PET-MAD-S 1.6 (machine-learned potential) predicts that ordered ZrSi0.5Ge1.5 [#38] has a volume of 17.7 Å³/atom.